InGaZnO₄ in the amorphous phase, In atom (bonded to 5 O at 2.02 to 2.40 Å), undefected host, quenched structure no. 8 by LAK on r2SCAN geometries (remark: such values missed their lab check, which had only other elements; a learned potential made the glass) => indium-115 quadrupolar coupling C_Q 305 MHz